Q: What does r²SCAN+U give for CaLaV2O6 [Pm]?
A: The m*h (7° off [10−1]) is 1.8 mₑ and the m*h (7° off [101]) is 2.4 mₑ.

Q: What does HSE06 give for FrK2HoP2O8 [P-3m1] (remark: 4f levels left out)?
A: The calculated energy gap is 6.60 eV.

Task: estimate the r2SCAN result for U3BaK4O12 [Im-3m].
Answer: shear modulus 34.5 GPa, Young modulus 92.9 GPa, negative ratio of transverse to axial strain 0.34, theoretical density 5.80 g/cm³, bulk modulus 99.8 GPa and universal anisotropy index A^U 4.0

Q: What does r2SCAN give for Y2CuIn8 [P4/mmm]?
A: The average QTAIM charge of Y is 1.47 e, the average QTAIM charge of Cu is -0.34 e and the average QTAIM charge of In is -0.33 e.

Q: What does r2SCAN give for EuAsO2Br [P21/m]?
A: The E_above_hull is 78 meV per atom, the cohesive energy (E_coh) is 4.43 eV per atom and the theoretical density is 5.45 g/cm³.

Task: estimate the r2SCAN result for FeInUS3 [Cmcm].
Answer: shortest Fe–S bond length 2.30 Å, shortest U–S bond length 2.73 Å and shortest In–S bond length 3.20 Å

Q: What does r2SCAN give for Au2SnP2 [Cmcm]?
A: The electron occupation of the 3p subshell per phosphorus atom is 3.5 and the DOS-weighted average of E − EF over occupied P 3p states is -5.35 eV.

Task: estimate the r²SCAN+rVV10 result for Sn2K2RbCl7 [Imm2].
Answer: average QTAIM charge of Rb 0.90 e, average QTAIM charge of K 0.85 e, average QTAIM charge of Sn 1.29 e and average QTAIM charge of Cl -0.74 e